First-principles data

Formula & Symmetry & Method & Remark & Formation energy [eV per atom] \\
\hline
trigonal ordered Cd0.125Zn0.875Te & P3m1 & GGA-PBEsol & - & -0.38 \\
tetragonal CaPdSi2Ge & I4mm & optB88-vdW & - & -0.43 \\
rhombohedral V3WNi3Si5 & R3m & MACE-MPA-0 (machine-learned potential) & - & -0.11 \\
Nb3Co2Mo2 & R-3m & HSE06 hybrid DFT & - & 0.15 \\
MgCd2Zn2O5 & Cm & AM05 & - & -1.49 \\
monoclinic ordered AlSe0.5S0.5 & Cm & DFT-LDA & doubtful: it includes the strain energy of another functional's geometry & -0.75 \\
hexagonal SrPdTl & P-62m & GGA-PBEsol & - & -0.54 \\
Cr4Al23 & P63/mmc & HSE06 hybrid DFT & doubtful: it includes the strain energy of another functional's geometry & 0.05 \\
Sn3Bi2Se3Te3 & C2/m & GGA-PBEsol & - & -0.27 \\
orthorhombic Al4N3P & Amm2 & HSE06 hybrid DFT & doubtful: it includes the strain energy of another functional's geometry & -1.02 \\
monoclinic TiAu6Sn & C2/m & r2SCAN meta-GGA & - & -0.16 \\
Y3Pd2Al7 & R-3m & r2SCAN meta-GGA & - & -0.76 \\